| crystal | symmetry | case | functional | remark | result |
|---|---|---|---|---|---|
| gas-phase dissociative electron attachment e⁻ + SiH3(OPh) → SiH2(OPh) + H⁻ | - | - | PBE0-D3(BJ)//ωB97X-D3(BJ) | not checked against measurements | thermochemical threshold energy at 0 K 3.14 eV |
| Ni(tmeda)Cl2 adsorbed on Ni-terminated δ-Ni2Si(100) (axes b < a < c) | - | tmeda: tetramethylethylenediamine | RPBE//rev-vdW-DF2 | the same calculation in rev-vdW-DF2 missed its lab check; may be bound too weakly, as this method favours another spin | adsorption energy (negative if bound) -0.89 eV; formation energy (against Ni(s), CH4(g), NH3(g), HCl(g) and H2(g)) 5.95 eV |
| gaseous Mo(NH3) | - | name: amminemolybdenum | r2SCAN-D4//ωB97X-D3(BJ) | not checked against measurements; a ground state's spin is unsure | vertical ionization energy 5.78 eV; adiabatic ionization energy 5.53 eV; vertical electron affinity 0.22 eV |
| initially clean w-ZnO(10-10) with 1.5 × 10¹⁴ adsorbed H atoms/cm² | - | reaction 1/2 H2(g) → H(surface), 1.34 nm² cell | r2SCAN+rVV10 | not checked against measurements | mean reaction energy (from zero up to this coverage) -0.30 eV |
| Cu | Fm-3m | complex of an interstitial C atom and a substitutional S_Cu defect, 108-site supercell, 3.43 Å apart, sharing no host neighbours, C beside 6 Cu | r2SCAN meta-GGA | - | change in the relaxation volume on pairing 1.1 Å³; largest displacement of a host atom 0.14 Å; Bader charge of C -0.95 e; shortest C-Cu distance 1.90 Å; Bader charge of S -0.73 e; shortest S-Cu distance 2.33 Å |
| fivefold site on the (01-12) surface of GaF3 | - | reaction Ga(NH3)* + 3 F* → Ga vacancy + GaF3(NH3)(g) at a top Ga atom (originally bonded to 5 F), 2.01 nm² cell | HSE06-D3(BJ)//r2SCAN+rVV10 | not checked against measurements | desorption energy of the etch product 4.98 eV |
| anatase TiO2 | I41/amd | interstitial Ge (Ge_i), in the lowest form on its migration path | HSE06 hybrid DFT | not checked against measurements | lowest principal value of the elastic dipole (positive if it expands the crystal) (charge +4, Fermi level at the valence band top) 17.9 eV; middle principal value of the elastic dipole (positive if it expands the crystal) (charge +4, Fermi level at the valence band top) 23.7 eV; highest principal value of the elastic dipole (positive if it expands the crystal) (charge +4, Fermi level at the valence band top) 26.8 eV |
| hcp Ru | P63/mmc | diffusion of Ru-site In via Ru vacancies, path: the lowest for long-range travel | RPBE | - | migration barrier 2.40 eV |
| reaction of the SiO2 model cluster Si(OH)F2-OSiH3 with HF2⁻ and NH4⁺ in water that breaks the Si–O bond | - | 3 further explicit waters, etchant at 1 mol/L, its parts already together, associative path | r2SCAN-D4/SMD//B3LYP-D4 | this method missed its lab check; in ωB97M-V/SMD it lies below a neighboring minimum, so is no barrier from that side | Gibbs energy of the third transition state relative to the separated reactants (2 H transfers, 25 °C) -6.3 kJ/mol; Gibbs energy of the fourth transition state relative to the separated reactants (H transfer, 25 °C) -5.3 kJ/mol |
| AlN | P63mc | Tl on Al's site at the I1 stacking fault on (0001), charge 0 | HSE06 on r2SCAN geometries | not checked against measurements | segregation energy (on the site nearest the fault plane, negative if bound) -0.129 eV; segregation energy (on the lowest site near the fault, negative if bound) -0.197 eV |
| cluster of 3 ruthenium atoms on the (100) face of silicon (2×1 reconstruction), with one NH2 and one H coadsorbed on every dimer and all NH2 lined up on one side of the row | - | lowest form found, including any reaction with the surface | DFT (PBEsol) | the same calculation in r2SCAN+rVV10 missed its lab check; may include a change of the surface itself; an atom lies within the surface; it reacts with the surface, and a lower structure may well be missing | binding energy per atom against isolated adatoms (positive if bound) 0.45 eV; energy per atom relative to the bulk metal 0.92 eV; binding energy per atom against free atoms (positive if bound) 6.85 eV |
| zinc blende AlAs | - | interstitial H (H_i), charge -1, C2v symmetry, atom: the defect's H, with 2 Al as neighbours | r2SCAN meta-GGA | the cell may be too small | on-site force constant (stiffest axis, with all other atoms held) 4.70 eV/Å²; on-site force constant (middle axis, with all other atoms held) 3.85 eV/Å²; on-site force constant (softest axis, with all other atoms held) 2.34 eV/Å²; harmonic zero-point energy with H less that with D 53 meV |
| a-Si3N4 with an areal density of 4.3 per nm² for NH2 and 4.3 per nm² for NH | - | reaction [C2H3O2]* + Hf(MeCp)2Me(OMe) → Me* + [C2H3O2]Hf(MeCp)2(OMe) (Hf(MeCp)2Me(OMe) = methoxo(methyl)bis(methylcyclopentadienyl)hafnium) at a full inhibitor layer of acetic acid (bound by AcOH + NH2* → C2H3O2* + NH3; 4.3 per nm²), 1.16 nm² cell | ωB97M-V//r2SCAN+rVV10 | not checked against measurements; its edge-sharing tetrahedra may be unusually reactive; one patch of a glass that a learned potential made; the slab has a lower form | reaction energy (from the separated reactants to the adsorbed products) -0.56 eV |
| unfunctionalized TiN(100) | - | ordered monolayer of the thiol C8H18S (R-SH → RS* + ½ H2, R = octyl) | optB88-vdW on rev-vdW-DF2 geometries | this kind of calculation missed its lab check | packing density with the lowest energy per molecule (out of 3.2, 3.74 and 4.48) 4.48 molecules/nm² |
| CH2OH* → CH2* + OH* on the Si-terminated C49-TiSi2(021) surface (a < c < b) | - | - | RPBE//rev-vdW-DF2 | not checked against measurements | reaction energy (each species adsorbed separately) -1.15 eV |
| amorphous InGaZnO4 with a low mass density of 5.24 g cm⁻³ | - | In atom (neighbours O at 2.10, 2.15, 2.18, 2.27 and 2.33 Å; nearest metal Ga at 2.92 Å; 2.03 Å from the defect) at an O vacancy (charge +1; the missing O was bonded to 2 In and 1 Zn; nearest metals In at 2.0 Å, In at 2.0 Å, Zn at 2.2 Å, Zn at 3.1 Å and Ga at 3.1 Å) | HSE06 on r2SCAN geometries | a learned potential made the glass; this form is never the stable one in HSE06 | net s spin on the atom (in its PAW sphere) 0.036 electrons; net p spin on the atom (in its PAW sphere) 0.028 electrons; net d spin on the atom (in its PAW sphere) 0.007 electrons |
| single Mo adatom on the Pt(111) surface | - | - | RPBE | the same calculation in r2SCAN+rVV10 missed its lab check on metal adatoms | adsorption energy from the free atom (negative if bound) -4.302 eV |
| an isolated pair of neutral Al and Ar atoms | - | lowest electronic state found, spin-unrestricted | scalar-relativistic r2SCAN | - | net number of unpaired spins (1.5 Å apart) 1; net number of unpaired spins (1.6 Å apart) 1; net number of unpaired spins (1.8 Å apart) 1; net number of unpaired spins (2 Å apart) 1; net number of unpaired spins (2.2 Å apart) 1; net number of unpaired spins (2.4 Å apart) 1 |
| gaseous ScH3 | - | name: scandium trihydride | binary-encounter-Bethe (BEB) theory on Hartree-Fock orbitals with an ωB97M-V threshold | not checked against measurements; Hartree-Fock's electronic state may differ from DFT's | electron-impact ionization rate coefficient (Maxwellian electrons, kT = 2 eV) 3.2e-16 m³/s; electron-impact ionization rate coefficient (Maxwellian electrons, kT = 3 eV) 2.3e-15 m³/s; electron-impact ionization rate coefficient (Maxwellian electrons, kT = 5 eV) 1.3e-14 m³/s; electron-impact ionization rate coefficient (Maxwellian electrons, kT = 10 eV) 5.5e-14 m³/s |
| monoclinic HfO2 | - | interstitial Fe (Fe_i), charge 0, spin 1, about C1 symmetry, nucleus: Fe with 3 O at 1.96 to 2.04 Å and 4 Hf at 2.55 to 2.75 Å, part of the defect and with the most spin | HSE06 hybrid DFT | transition-metal guests' couplings missed their lab check; the orbital term is left out, and may be large | principal ⁵⁷Fe hyperfine value (smallest in size) -28.7 MHz; principal ⁵⁷Fe hyperfine value (middle in size) -41.4 MHz; principal ⁵⁷Fe hyperfine value (largest in size) -55.4 MHz; core-polarization part of the isotropic ⁵⁷Fe hyperfine coupling -43.3 MHz |
| α-cristobalite SiO2(101) surface with 4.9 single silanol groups per nm² | - | gain peak (mostly the symmetric C-H stretch of CH3 bonded to N) in the infrared difference spectrum (after less before, reacting groups only, field normal to the surface, 20 cm-1 line width) of the step O-H* + HfCp(NMe2)3 → O-Hf(C5H5)(NMe2)2* + HNMe2, 1.6 nm² cell | r2SCAN+rVV10 | not checked against measurements; the product may have lower forms | infrared intensity gained (per cell, as that of one line of the same height) 40 km/mol |
| reaction H2O + Si(OH)3(SiH3) → Si(OH)4 + SiH4 in aqueous solution | - | undissociated molecules at 1 mol/L in pure water, no explicit solvent | LC-ωPBE-D3(BJ)/SMD//B3LYP-D4 | checked against only a few measurements | Gibbs energy of reaction at 25 °C -115.9 kJ/mol |
| IrPdB | Fdd2 | r2SCAN structure, axes c < a < b | LAK | - | mean Fermi velocity 3.84 ×10⁵ m/s |
| 2H-WSe2 (P63/mmc) substitutionally doped with niobium to 3.2×10²⁰ cm⁻³ (2% of the tungsten sites) | - | bulk layered crystal, periodic array of neutral dopants, at the undoped r2SCAN+rVV10 lattice, no spin-orbit coupling | TASK on r2SCAN+rVV10 geometries | the same calculation in HSE06 missed its lab check; the sampled k-points may miss some valleys | optical effective mass (undoped host with as many holes in jellium) 0.820 m_e; unscreened plasma energy (undoped host with as many holes in jellium) 0.736 eV |
| H/Ge(100)-(2×1) at 1 ML coverage (one H on each dimerized Ge) | - | band of the bend of GeH bonded to three Ge (10 modes per cell) at the reacting site before the step Ge-H* + Hf(NEtMe)4 → Ge-Hf(NEtMe)3* + HNEtMe, 1.3 nm² cell | DFT (PBEsol) | not checked against measurements | infrared intensity (per cell, field normal to the surface) 0.9 km/mol |
| Bi5 cluster adsorbed on clean alpha-Al2O3(0001) | - | lowest form found, unreacted with the surface | r2SCAN+rVV10 | this method missed its lab check | binding energy per atom against isolated adatoms (positive if bound) 1.31 eV; energy to detach one atom as an isolated adatom 1.00 eV; binding energy per atom against free atoms (positive if bound) 2.20 eV; energy to split into adsorbed clusters of 3 and 2 atoms 1.04 eV |
| substrate-free ZrO2 film with a thickness of 6 cation layers, cut parallel to the (001) plane of the polar Pca21 crystal | - | polar axis c, with 1 × (OH⁻ added on the positive face and H⁺ added on the negative face) per 27 Å² cell | r2SCAN+rVV10 | not checked against measurements | change from the bulk in the spacing between cation layers 1 and 2 (counted from the polarization's positive face) -4.0 %; change from the bulk in the spacing between cation layers 2 and 3 (counted from the polarization's positive face) -0.6 %; change from the bulk in the spacing between cation layers 3 and 4 (counted from the polarization's positive face) -0.6 %; change from the bulk in the spacing between cation layers 4 and 5 (counted from the polarization's positive face) 0.4 %; change from the bulk in the spacing between cation layers 5 and 6 (counted from the polarization's positive face) -1.3 % |
| F_O substitution in the TiN(111)/amorphous HfO2/TiN(111) sandwich containing 5.2 extra O per nm² | - | 1.9 Å from the electrode's outer plane at interface 1, at a site bonded to 1 Hf + 3 Ti, 8.6×10¹³ per cm² | LAK | one site in one model; the defect moves or rebonds away from this site; includes a wider rearrangement of the stack; not checked against measurements | formation energy at the electrode's Fermi level (against F2 molecules and O2 molecules) -1.37 eV |
| the aqueous conversion of [Fe(C2H3O2)2(H2O)4]⁺ (octahedral, sextet, ligand bound by 2 carboxyl O) to [Fe(C2H3O2)2(H2O)3]⁺ (pentagonal bipyramidal, sextet, ligand bound by 4 carboxyl O) | - | balanced by liquid water; ligand, in any protonation state: acetate | LC-ωPBE-D3(BJ)/SMD//B3LYP-D4 with no outer waters | not checked against measurements | standard Gibbs energy change at 25 °C -1.2 kJ/mol |
| Σ11 (441)/(-2-25)[1-10] asymmetric tilt grain boundary in CsCl-type IrAl | - | - | r2SCAN meta-GGA | - | radius of the largest interstitial hole, to the nearest nucleus 2.08 Å |
| TiO2:Ga (α-PbO2 structure, 2 Ga_Ti and 1 V_O in the 8-f.u. cell) | - | lowest arrangement found, stress-free, space group P1 | r2SCAN+rVV10 | not checked against measurements; the α-PbO2-type cell's phonons weren't tested | mean bond length of Ti 1.932 Å; effective coordination number of Ti 5.4; mean bond length of Ga 1.921 Å; effective coordination number of Ga 4.9 |
| Ga2O3 in the amorphous phase | - | Ga atom (bonded to 4 O; 3.22 Å from the defect) at interstitial H (charge -1; as H on metal; nearest metals Ga at 1.5 Å, Ga at 3.0 Å, Ga at 3.1 Å, Ga at 3.1 Å and Ga at 3.2 Å) | r2SCAN meta-GGA | such values missed their lab check; a learned potential made the glass; usually not the lowest form at this charge | quadrupole coupling C_Q of ⁷¹Ga 29.0 MHz; field-gradient asymmetry η 0.31 |